DFT results

Calculations on Ag1 Ir1 S2 (P3̄m1) with r2SCAN+D3(BJ) yield a m_e* of 0.28 m_e. With hybrid DFT (HSE06), we obtain for Tl2GeSe3 (P-1) (-0.75% biaxial strain in the (001) plane) a m_e* of 0.40 m_e. With DFT (r2SCAN), we obtain for Hg1 Na2 S1 Se3 Sn1 (Cm) a m_e* of 0.17 m_e. Calculations on O5 Ti1 W1 (Cm) with DFT (PBEsol) yield a m_e* of 0.64 m_e. With DFT (PBEsol), we obtain for Cu2 In1 Li1 Se4 Ti1 (P4̄2m) a m_e* of 0.70 m_e. Calculations on H11 N1 O2 Si4 Te1 (Pmn2₁) with HSE06+D3(BJ) yield a m_e* of 1.08 m_e. Calculations on Br4 Ge1 Li2 (I4/mmm) with DFT (LDA) yield a m_e* of 0.16 m_e. Calculations on Ge1 O5 Sc2 (C2/c) (-2% uniaxial strain along [010]) with WC yield a m_e* of 1.07 m_e. With DFT (PBEsol), we obtain for cubic indium monophosphide (F4̄3m) (+4.5% shear strain between [001] and [110]) a m_e* of 0.05 m_e. When unstrained InP (F-43m) is measured, the electron mass is 0.077 m_e (at Γ). Calculations on Cs2 Ni1 Pd1 Rb2 Se4 (Pmm2) with DFT (r2SCAN) yield a m_e* of 0.78 m_e. With DFT (PBEsol), we obtain for Cd1 Pb1 S1 Se1 (R3m) a m_e* of 0.60 m_e. With AK13, we obtain for Cs2 S1 Sr2 Te2 (C2/m) a m_e* of 2.19 m_e. Calculations on C7H8S (P21) (+3.6% biaxial strain in the (010) plane) with r2SCAN+D3(BJ) yield a m_e* of 1.36 m_e. Calculations on At2 Cl1 Y1 (R3m) (on the lattice of LaClAt2) with TASK yield a m_e* of 1.38 m_e. Calculations on krypton (P6₃/mmc) (at 4 GPa) with r2SCAN+rVV10 yield a m_e* of 0.37 m_e. As measured, Kr (solid, Fm-3m) at ambient pressure has an electron mass of 0.5 m_e (from Wannier series of methyl iodide impurity, impurity absorption spectra). With HSE06+D3, we obtain for Br1 Ge1 H3 (Cmc2₁) a m_e* of 0.54 m_e. With DFT (r2SCAN), we obtain for KLiSe (P4/nmm) a m_e* of 0.30 m_e. With DFT (PBEsol), we obtain for BaTiTe3 (P3m1) (remark: doubtful: the gap is so narrow that the bands may be inverted) a m_e* of 0.50 m_e. With DFT (PBEsol), we obtain for dialuminum triselenide (Pna2₁) (remark: doubtful) a m_e* of 0.13 m_e. Calculations on Cs2 Cu1 K1 Rb2 Sb2 (R3̄m) with DFT (r2SCAN) yield a m_e* of 0.22 m_e. With DFT (r2SCAN), we obtain for MgHCl (P63/mmc) (+1.5% biaxial strain in the (11-20) plane) a m_e* of 0.43 m_e. Calculations on Mg3 N4 W1 (C2/m) (+1% biaxial strain in the (001) plane, other dimensions held) with mTASK yield a m_e* of 1.38 m_e. With BLYP+U, we obtain for LuSb2O4Cl (P4/mmm) a m_e* of 0.30 m_e. With DFT (PBEsol), we obtain for hemusite (Cu₆SnMoS₈) (at 4 GPa) a m_e* of 0.17 m_e.